amorphous HfO2 with 6.7 OH per nm², MoCl5 adsorbed on a full inhibitor layer of 3-hexyne (bound by hexyne + H* → C6H11*; 2.5 per nm²), 1.19 nm² cell by transition-state theory on r2SCAN+rVV10 (remark: not checked against measurements; one patch of a glass that a learned potential made; the adsorbed precursor is ionized, so this holds only at about one per cell; with estimated vibrations) -> Arrhenius desorption activation energy of the intact molecule at 400 °C 1.03 eV, log₁₀ of the Arrhenius prefactor for desorption of the intact molecule, in s⁻¹, at 400 °C 16.5, log10[k_des,mol (s⁻¹)] at 250 °C 6.6, log10[k_des,mol (s⁻¹)] at 400 °C 8.9, log10[k_des,mol (s⁻¹)] at 550 °C 10.2
amorphous SiO2 with a methylated surface, used as a model of SiOCH, having 2.8 Si-CH3 and 1.4 OH per square nanometer, dicarbonyl(cyclopentadienyl)cobalt adsorbed, simulation cell cross-section 1.45 nm² by transition-state theory on r2SCAN+rVV10 (remark: not checked against measurements; one patch of a glass that a learned potential made; the slab may have a lower form) -> Arrhenius desorption activation energy of the intact molecule at 250 °C 0.63 eV, log₁₀ of the Arrhenius prefactor for desorption of the intact molecule, in s⁻¹, at 250 °C 17.6, log10[k_des,mol (s⁻¹)] at 150 °C 10.1, log10[k_des,mol (s⁻¹)] at 250 °C 11.5, log10[k_des,mol (s⁻¹)] at 350 °C 12.5, log10[k_des,mol (s⁻¹)] at 450 °C 13.1
bare Ru(0001), bis(ethylcyclopentadienyl)ruthenium adsorbed on a full inhibitor layer of iodoethane (bound by EtI → C2H4* + I* + ½ H2; 2.5 per nm²), less one molecule per cell,, 1.57 nm² cell by transition-state theory on optB88-vdW//r2SCAN+rVV10 (remark: not checked against measurements; with estimated vibrations) -> Arrhenius desorption activation energy of the intact molecule at 250 °C 1.36 eV, log10[k_des,mol (s⁻¹)] at 150 °C 2.3, log10[k_des,mol (s⁻¹)] at 250 °C 5.4, log10[k_des,mol (s⁻¹)] at 350 °C 7.5
H/O/TiN(111) with a full O layer on the next-layer N sites and an H:O ratio of 1:3, H sitting on O, tetrakis(dimethylamido)hafnium adsorbed on a full inhibitor layer of trimethoxy(propyl)silane (bound by Si(nPr)(OMe)3 + H* → SiC5H13O2* + CH4O; 1.8 per nm²), less one molecule per cell,, simulation cell cross-section 1.62 nm² by transition-state theory on r2SCAN+rVV10 (remark: not checked against measurements; with estimated vibrations) -> Arrhenius desorption activation energy of the intact molecule at 250 °C 0.91 eV, log₁₀ of the Arrhenius prefactor for desorption of the intact molecule, in s⁻¹, at 250 °C 19.1, log10[k_des,mol (s⁻¹)] at 150 °C 8.2, log10[k_des,mol (s⁻¹)] at 250 °C 10.3, log10[k_des,mol (s⁻¹)] at 350 °C 11.7
Cu(111) (clean surface), tris(dimethylamino)(methyl)silane adsorbed, simulation cell cross-section 0.88 nm² by transition-state theory on r2SCAN+rVV10 -> Arrhenius desorption activation energy of the intact molecule at 250 °C 0.91 eV, log₁₀ of the Arrhenius prefactor for desorption of the intact molecule, in s⁻¹, at 250 °C 20.3, log10[k_des,mol (s⁻¹)] at 150 °C 9.4, log10[k_des,mol (s⁻¹)] at 250 °C 11.5, log10[k_des,mol (s⁻¹)] at 350 °C 12.9
β-Si3N4(0001) slab carrying 6.0 OH and 6.0 NH surface groups per nm², bis(acetylacetonato)dicarbonylruthenium adsorbed, simulation cell cross-section 1.50 nm² by transition-state theory on HSE06-D3(BJ)//r2SCAN+rVV10 (remark: not checked against measurements; the slab has a lower form) -> Arrhenius desorption activation energy of the intact molecule at 250 °C 0.84 eV, log10[k_des,mol (s⁻¹)] at 150 °C 9.6, log10[k_des,mol (s⁻¹)] at 250 °C 11.5, log10[k_des,mol (s⁻¹)] at 350 °C 12.8
bare W(110), bis(cyclopentadienyl)dimethylhafnium adsorbed on a full inhibitor layer of 3-hexyne (bound by hexyne → C6H9* + ½ H2; 3.4 per nm²), less one molecule per cell,, 1.48 nm² cell by transition-state theory on optB88-vdW//r2SCAN+rVV10 (remark: not checked against measurements; with estimated vibrations) -> Arrhenius desorption activation energy of the intact molecule at 250 °C 0.83 eV, log10[k_des,mol (s⁻¹)] at 150 °C 7.9, log10[k_des,mol (s⁻¹)] at 250 °C 9.8, log10[k_des,mol (s⁻¹)] at 350 °C 11.1
amorphous Al2O3 with 7.2 OH per nm², Mo(CO)6 adsorbed on a full inhibitor layer of benzenethiol (bound by PhSH + OH* → C6H5S* + H2O; 2.7 per nm²), 1.11 nm² cell by transition-state theory on HSE06-D3(BJ)//r2SCAN+rVV10 (remark: not checked against measurements; one patch of a glass that a learned potential made; the slab has a lower form; with estimated vibrations) -> Arrhenius desorption activation energy of the intact molecule at 250 °C 0.85 eV, log10[k_des,mol (s⁻¹)] at 150 °C 6.3, log10[k_des,mol (s⁻¹)] at 250 °C 8.2, log10[k_des,mol (s⁻¹)] at 350 °C 9.5